Simulation summary

When CH4 on α-quartz SiO2(0001) with 9.7 geminal silanols per nm² (0.70 intact molecules per nm²) is calculated with r2SCAN+rVV10 in VASP (remark: this method missed its lab check), the adsorption energy, negative when adsorption is favourable is -0.16 eV.
When TiI4 on Si(100)-(2×1) with each dimer atom capped by a single H (0.85 intact molecules per nm²) is calculated with ωB97M-V//r2SCAN+rVV10 (remark: not checked against measurements), the adsorption energy, negative when adsorption is favourable is -0.60 eV.
We ran r2SCAN+rVV10 on CH2 on Ru(0001) precovered with 0.25 ML O in hcp sites, (2×2) cell (0.99 intact molecules per nm²) (remark: not checked against measurements) and found that its adsorption energy, negative when adsorption is favourable is -4.27 eV.
We ran HSE06-D3//r2SCAN+rVV10 on butanal adsorbed on amorphous Al2O3 with 7.2 OH per nm² (coverage 0.90 per nm², intact) (remark: not checked against measurements; one small patch, and a learned potential made the glass; the surface is metastable, as it has a lower form) and found that its adsorption energy, negative when adsorption is favourable is -1.15 eV.
We ran rev-vdW-DF2//r2SCAN+rVV10 on SiH4 on clean Si0.5Ge0.5(100)-p(2×2) with buckled dimers (0.82 intact molecules per nm²) (remark: the same calculation in r2SCAN+rVV10 missed its lab check; one random arrangement of the alloy) and found that its adsorption energy, negative when adsorption is favourable is -0.34 eV.
When O3 adsorbed on hydroxylated monoclinic HfO2(001), with 7.6 bridging OH per nm² (coverage 0.95 per nm², intact) is calculated with RPBE-D3//r2SCAN+rVV10 (remark: not checked against measurements), the adsorption energy, negative when adsorption is favourable is -0.37 eV.
We ran rev-vdW-DF2 on SiCl(CH3)3 adsorbed on Mo(110) (remark: this method missed its lab check) and found that its surface binding energy of the adsorbate, Eb (negative if bound) is -0.68 eV and its reaction energy of formation from gaseous CH4, SiH4, HCl and H2 is -1.03 eV.
When MeOH adsorbed on bare monoclinic ZrO2(-111) (0.75 intact molecules per nm²) is calculated with RPA+rSE@PBEsol//r2SCAN+rVV10 (remark: not checked against measurements), the adsorption energy, negative when adsorption is favourable is -1.41 eV.
We ran RPA@PBEsol//r2SCAN+rVV10 on AlMe2Cl adsorbed on fluorinated bixbyite Y2O3(111), with 3.1 bridging F per nm² (0.52 intact molecules per nm²) (remark: not checked against measurements; counts from the monomer, though the vapour can be largely dimers) and found that its adsorption energy, negative when adsorption is favourable is -2.77 eV.
We ran RPBE-D3//r2SCAN+rVV10 on atomic Cl on bare beta-Si3N4(0001) (adsorbate loading of 0.67 per nm²) (remark: not checked against measurements; the surface is metastable, as it has a lower form) and found that its adsorption energy, negative when adsorption is favourable is -3.10 eV and its E_ads (vs. ½ Cl2) is -1.80 eV.
When TMA on the clean Cu(100) surface (0.99 intact molecules per nm²) is calculated with r2SCAN+rVV10 (remark: this method missed its lab check; counts from the monomer, though the vapour can be largely dimers), the adsorption energy, negative when adsorption is favourable is -1.40 eV.
We ran RPBE//rev-vdW-DF2 on Cu(hfac)2 adsorbed on Al-terminated θ-CuAl2(001) precovered with 2.7 CH3 per nm² (1.83 nm² cell, hfac: hexafluoroacetylacetonate) (remark: the same calculation in rev-vdW-DF2 missed its lab check on clean surfaces; the surface itself rearranges; it may split as it lands) and found that its surface binding energy of the adsorbate, Eb (negative if bound) is -2.60 eV and its shift in adsorption energy vs. the clean surface (positive if weaker) is 0.68 eV.
We ran r2SCAN+rVV10 on HBr over fluorinated rutile TiO2(110) bearing F at 5.2 nm⁻² in terminal and 5.2 nm⁻² in bridging sites (0.87 intact molecules per nm²) (remark: not checked against measurements; depends on the slab's thickness; the surface is metastable, as it has a lower form) and found that its adsorption energy, negative when adsorption is favourable is -0.22 eV.
When HfF4 on clean Ta-terminated θ-TaN(0001) (1.12 intact molecules per nm²) is calculated with r2SCAN+rVV10 (remark: this method missed its lab check; the surface is metastable, as it has a lower form; at best metastable, as a reacted form is lower in r2SCAN+rVV10), the adsorption energy, negative when adsorption is favourable is -2.23 eV.
We ran HSE06-D3//r2SCAN+rVV10 on InMe3 adsorbed on bare AlN(10-10) (coverage 1.08 per nm², intact) (remark: not checked against measurements; partly dissociated, with a bond stretched by over 18%; at best metastable, as a reacted form is lower in r2SCAN+rVV10) and found that its adsorption energy, negative when adsorption is favourable is -2.71 eV.
When HF on the TiN(111) surface with a full monolayer of O substituting for the next N layer (1.08 intact molecules per nm²) is calculated with vdW-DF2 (remark: not checked against measurements; an idealized termination), the adsorption energy, negative when adsorption is favourable is -0.24 eV.